First-principles data

crystal  functional  valence-band offset (film minus the substrate) [eV]  conduction-band offset (film minus the substrate) [eV]
copper aluminum disulfide (103) (I-42d) with a potassium iodide (100) (Fm-3m) overlayer  r2SCAN+rVV10 with HSE06 band edges  -1.15  0.43
scandium vanadate (101) (I41/amd) with a copper indium diselenide (103) (I-42d) overlayer  r2SCAN+rVV10 with HSE06 band edges  3.30  -0.10
yttrium fluoride (010) (Pnma) with a thallium chloride (110) (Pm-3m) overlayer  r2SCAN+rVV10 with HSE06 band edges  4.32  -3.73
F-43m ZnTe(110) on F-43m SiC(110)  r2SCAN+rVV10 with HSE06 band edges  0.98  0.79